compound & space group & method & result \\
\hline
La$_{2}$Cu$_{2}$Zn$_{15}$ intermetallic & R$\bar{3}$m, No. 166 & r2SCAN & bulk resistivity times mean free path along the axis where the product is largest 19.5 ×10⁻¹⁶ Ω m² \\
Mn2WAl & P4/mmm & r2SCAN & bulk resistivity times mean free path along the axis where the product is largest 20.7 ×10⁻¹⁶ Ω m² \\
FeRh$_{5}$Pd$_{2}$ intermetallic & I4/mmm, No. 139 & r2SCAN & bulk resistivity times mean free path along the axis where the product is largest 10.8 ×10⁻¹⁶ Ω m²; spin polarization P of the electric current -2 % \\
YZrSb (yttrium zirconium antimonide) & P4/nmm, No. 129 & r2SCAN+rVV10 & bulk resistivity times mean free path along the axis where the product is largest 42.9 ×10⁻¹⁶ Ω m²; spin polarization P of the electric current 22 % \\
Fe$_{6}$IrPt intermetallic & P4/mmm, No. 123 & r2SCAN & bulk resistivity times mean free path along the axis where the product is largest 12.8 ×10⁻¹⁶ Ω m²; spin polarization P of the electric current 65 % \\
Y$_{2}$CoPd intermetallic & P4/mmm, No. 123 & r2SCAN & bulk resistivity times mean free path along the axis where the product is largest 16.3 ×10⁻¹⁶ Ω m²; spin polarization P of the electric current 43 % \\
Zr$_{6}$Bi$_{2}$Te (zirconium bismuth telluride) & Amm2, No. 38 & r2SCAN & bulk resistivity times mean free path along the axis where the product is largest 27.2 ×10⁻¹⁶ Ω m² \\
Y$_{4}$C$_{2}$F & Imma, No. 74 & r2SCAN & bulk resistivity times mean free path along the axis where the product is largest 30.0 ×10⁻¹⁶ Ω m² \\
SrAg$_{6}$Au$_{6}$ intermetallic & Immm, No. 71 & r2SCAN & bulk resistivity times mean free path along the axis where the product is largest 18.0 ×10⁻¹⁶ Ω m² \\
ScMgZn intermetallic & P$\bar{6}$2m, No. 189 & r2SCAN & bulk resistivity times mean free path along the axis where the product is largest 32.4 ×10⁻¹⁶ Ω m² \\
LaSc2 & P-3m1 & r2SCAN & bulk resistivity times mean free path along the axis where the product is largest 34.3 ×10⁻¹⁶ Ω m²; spin polarization P of the electric current 46 % \\
Ta$_{5}$W$_{6}$Mo intermetallic & Immm, No. 71 & r2SCAN & bulk resistivity times mean free path along the axis where the product is largest 9.03 ×10⁻¹⁶ Ω m² \\